We ran DFT (PBEsol) on a (001) film of NiCuTe (about 12 Å thick (on the ordered crystal's own axes)) and found that its average DOS within approximately ±0.2 eV of the Fermi level is 0.652 states/eV per atom.